When Al3Cu [#123] is calculated with r2SCAN, the longitudinal speed of sound in a polycrystal is 6.747 km/s, the transverse speed of sound in a polycrystal is 3.846 km/s and the elastic Debye temperature is 520.6 K.
When Ge2HfO8Zr [#8] is calculated with r2SCAN, the lowest optical phonon at the zone centre (negative if imaginary) is 105.5 cm⁻¹, the mean electronic relative permittivity is 3.793 and the long-wavelength refractive index (mean over directions) is 1.948.
We ran PBE on N2NbZr [#123] (-1.2% biaxial strain in the (110) plane) and found that its density of states within about 0.2 eV of the Fermi level is 0.449 states/eV per atom, its mean Fermi velocity is 8.142 10⁵ m/s, its energy relative to the unstrained cell is 6.561 meV/atom and its mean in-plane stress, positive in tension is -7.979 GPa.
We ran SCC-DFTB (tight binding) on hcp silver and found that its lowest optical phonon at the zone centre (negative if imaginary) is 39.56 cm⁻¹.